| formula | space group | theory | volume [Å³ per atom] |
|---|---|---|---|
| Ti2Hg | I4/mmm | HISS | 17.9 |